{"formula": "C12H16Cl2CuN4O8", "sg": "P-1", "xc": "HSE06+D3(BJ)", "ΔHf [eV atom⁻¹]": -0.14}